DFT results

Y5W2O12 (space group C2/m); r2SCAN+U; volume 13 Å3/atom
Mn2CoGa (space group P4/nmm); r2SCAN; volume 13 Å3/atom
half-Heusler ZrRuTe; r2SCAN+rVV10; volume 21 Å3/atom
Ca3Ta2O8 (space group I41/a); r2SCAN; volume 13 Å3/atom